r2SCAN+D3(BJ) run on Na2LiO3 (Cm) (remark: doubtful) finished: hole mass (harmonic mean over directions) = 7.518 m_e
PBEsol run on Hg6SnS3Te4 (Cm) (remark: doubtful: the gap is so narrow that the bands may be inverted) finished: hole mass (harmonic mean over directions) = 0.306 m_e
rev-vdW-DF2 run on InZnAgS3 (Cm) (remark: doubtful) finished: hole mass (harmonic mean over directions) = 1.023 m_e
PBEsol run on PbAg2Br4 (C2/m) finished: hole mass (harmonic mean over directions) = 1.637 m_e